Simulation summary

r2SCAN on HSE06 geometries run on 4H-silicon carbide (P6_3mc, hexagonal), Mn dopant on a Si site, 4H polytype, charge -2, spin 5/2, on the hexagonal site of Si, about C3v symmetry, nucleus: Si with 4 C at 1.82 to 1.90 Å, 3.08 Å from the atom with the most spin, mean of 9 alike (remark: the isotropic part lacks core polarization) finished: isotropic ²⁹Si hyperfine coupling a = -6.39 MHz, axial ²⁹Si hyperfine coupling b (A∥ = a + 2b) = -0.43 MHz